Simulation summary

Task: estimate the mBEEF result for GaNiPdTi (space group F$\bar{4}$3m, no. 216).
Answer: density of states within about 0.4 eV of the Fermi energy 0.698 states/eV per atom

Q: What does hybrid DFT (HSE06) give for C substituting for N in Sc3InN2 (space group P63/mmc) (1 in 12) (remark: doubtful)?
A: The density of states within about 0.4 eV of the Fermi energy is 0.273 states/eV per atom.

Q: What does r2SCAN+SOC give for Hf2Ge (space group I4/mcm)?
A: The density of states within about 0.4 eV of the Fermi energy is 0.390 states/eV per atom.

Task: estimate the r2SCAN+SOC result for AuBa (space group Pnma, no. 62).
Answer: density of states within about 0.4 eV of the Fermi energy 0.638 states/eV per atom

Q: What does DFT (r2SCAN) give for YCo2Si2 (space group I4/mmm)?
A: The density of states within about 0.4 eV of the Fermi energy is 0.535 states/eV per atom.

Q: What does AM05 give for Ge-site Si (next to 3 Pd) in CuGe$_{2}$La$_{2}$Pd (space group P$\bar{6}$m2, no. 187) (5.56% Si substitution) (remark: doubtful)?
A: The density of states within about 0.4 eV of the Fermi energy is 0.662 states/eV per atom.

Task: estimate the hybrid DFT (HSE06) result for neutral C in an interstitial position in BiIn$_{9}$Sn$_{2}$ (space group P4/mmm, no. 123) (24-atom supercell) (remark: doubtful: the cells may differ in a second way, such as a distortion that only some of them made, so their differences needn't come from the stated change).
Answer: density of states within about 0.4 eV of the Fermi energy 0.417 states/eV per atom

Task: estimate the hybrid DFT (HSE06) result for Ti-site Nb (site 2 of 2) in Ba$_{2}$LaO$_{9}$Ti$_{3}$ (space group P2/m, no. 10) (substitution level 1/6).
Answer: density of states within about 0.4 eV of the Fermi energy 0.208 states/eV per atom

Task: estimate the rev-vdW-DF2 result for ordered GeSSe$_{0.5}$Te$_{0.5}$ (space group Pm, no. 6).
Answer: density of states within about 0.4 eV of the Fermi energy 0.356 states/eV per atom

Q: What does r2SCAN+rVV10 give for a neutral Fe vacancy in CaFe2Si2 (space group I4/mmm) (25-atom cell)?
A: The density of states within about 0.4 eV of the Fermi energy is 0.565 states/eV per atom, the spin polarisation near the Fermi level is -5.71 %, the total spin moment per cell is 18.16 Bohr magnetons and the largest local spin magnetic moment μ$_{spin}$ is 2.282 Bohr magnetons.

Task: estimate the vdW-DF3-opt2 result for neutral B in an interstitial position in InIr$_{7}$ (space group Fm$\bar{3}$m, no. 225) (32-atom supercell).
Answer: density of states within about 0.4 eV of the Fermi energy 0.802 states/eV per atom

Q: What does DFT (PBEsol) give for a neutral vacancy on the Y sublattice in In$_{3}$N$_{4}$Y (space group Pm$\bar{3}$m, no. 221) (32-atom supercell)?
A: The density of states within about 0.4 eV of the Fermi energy is 0.566 states/eV per atom.

Q: What does vdW-DF3-opt2 give for a neutral Y vacancy in Mg3Y (space group Pm-3m) (32-atom cell) (remark: doubtful)?
A: The density of states within about 0.4 eV of the Fermi energy is 0.823 states/eV per atom.

Task: estimate the r2SCAN+D3(BJ) result for NbSe$_{8}$W$_{3}$ (space group Pmm2, no. 25).
Answer: density of states within about 0.4 eV of the Fermi energy 0.261 states/eV per atom

Q: What does r2SCAN+rVV10+SOC give for Cu$_{2}$IrMg$_{3}$ (space group P$\bar{3}$m1, no. 164)?
A: The density of states within about 0.4 eV of the Fermi energy is 0.303 states/eV per atom.

Task: estimate the DFT (r2SCAN) result for Ga-site Hg in Ga$_{4}$Mn (space group R$\bar{3}$m, no. 166) (substitution level 1/24).
Answer: density of states within about 0.4 eV of the Fermi energy 0.232 states/eV per atom, total spin moment per cell 0.000 Bohr magnetons and largest local spin magnetic moment μ$_{spin}$ 1.780 Bohr magnetons

Q: What does DFT (r2SCAN) give for neutral antisite Pd on the Te sublattice in GePdTe (space group P2$_{1}$3, no. 198) (24-atom supercell)?
A: The density of states within about 0.4 eV of the Fermi energy is 0.372 states/eV per atom.

Q: What does MVS give for LaSeSn (space group I4/mmm, no. 139)?
A: The density of states within about 0.4 eV of the Fermi energy is 0.399 states/eV per atom.

Q: What does MS-PBEl give for Mo$_{2}$NiRhTi$_{4}$ (space group P4/mmm, no. 123)?
A: The density of states within about 0.4 eV of the Fermi energy is 0.618 states/eV per atom.

Task: estimate the DFT (r2SCAN) result for In-site Ga (10-fold site) in Ba$_{4}$In$_{6}$Sr (space group P$\bar{6}$m2, no. 187) (substitution level 1/18).
Answer: density of states within about 0.4 eV of the Fermi energy 0.645 states/eV per atom

Task: estimate the DFT (r2SCAN) result for ordered In$_{0.5}$Al$_{0.5}$S (space group I4/mcm, no. 140).
Answer: density of states within about 0.4 eV of the Fermi energy 0.084 states/eV per atom

Q: What does hybrid DFT (HSE06) give for N$_{7}$V$_{3}$Zr$_{4}$ (space group R3m, no. 160)?
A: The density of states within about 0.4 eV of the Fermi energy is 0.354 states/eV per atom.

Q: What does r2SCAN+D3(BJ) give for ordered NbWSe$_{2.5}$Te$_{1.5}$ (space group P1, no. 1)?
A: The density of states within about 0.4 eV of the Fermi energy is 0.476 states/eV per atom.

Q: What does OFR2 give for Mo$_{2}$Si$_{4}$TaTi (space group Pmm2, no. 25)?
A: The density of states within about 0.4 eV of the Fermi energy is 0.478 states/eV per atom.

Task: estimate the r2SCAN+SOC result for In$_{2}$NiY$_{6}$ (space group P$\bar{6}$2m, no. 189).
Answer: density of states within about 0.4 eV of the Fermi energy 1.223 states/eV per atom

Q: What does r2SCAN+SOC give for a neutral vacancy on the Ag sublattice (site 1 of 3) in Ag$_{5}$BiSc$_{6}$ (space group Immm, no. 71) (24-atom supercell)?
A: The density of states within about 0.4 eV of the Fermi energy is 0.917 states/eV per atom.

Q: What does BEEF-vdW give for a neutral Ba self-interstitial in Ba$_{2}$IrO$_{6}$Sc (space group Fm$\bar{3}$m, no. 225) (30-atom supercell)?
A: The density of states within about 0.4 eV of the Fermi energy is 0.324 states/eV per atom, the spin polarisation near the Fermi level is -43.41 %, the total spin moment per cell is 3.965 Bohr magnetons and the largest local spin magnetic moment μ$_{spin}$ is 1.012 Bohr magnetons.

Q: What does WC give for a neutral vacancy on the Au sublattice in AlAuNb (space group P6$_{3}$/mmc, no. 194) (36-atom supercell)?
A: The density of states within about 0.4 eV of the Fermi energy is 0.774 states/eV per atom.

Q: What does DFT (r2SCAN) give for Al$_{8}$Co$_{15}$IrTa$_{8}$ (space group F$\bar{4}$3m, no. 216)?
A: The density of states within about 0.4 eV of the Fermi energy is 0.202 states/eV per atom, the spin polarisation near the Fermi level is 98.53 % and the largest local spin magnetic moment μ$_{spin}$ is 1.254 Bohr magnetons.

Task: estimate the DFT (PBEsol) result for a neutral In interstitial in Au4In2Sb (space group P21/m) (28-atom cell).
Answer: density of states within about 0.4 eV of the Fermi energy 0.384 states/eV per atom

Task: estimate the hybrid DFT (HSE06) result for Au-site Pt (next to 6 Bi and 2 Cu) in Au$_{2}$Bi$_{3}$Cu$_{4}$Sn$_{3}$ (space group P3m1, no. 156) (substitution level 1/6).
Answer: density of states within about 0.4 eV of the Fermi energy 0.370 states/eV per atom

Q: What does DFT (PBEsol) give for Al-site Hg in Al$_{2}$Co$_{3}$Mn (space group P4/mmm, no. 123) (substitution level 1/8)?
A: The density of states within about 0.4 eV of the Fermi energy is 0.668 states/eV per atom, the spin polarisation near the Fermi level is 44.64 %, the total spin moment per cell is 15.97 Bohr magnetons and the largest local spin magnetic moment μ$_{spin}$ is 2.773 Bohr magnetons.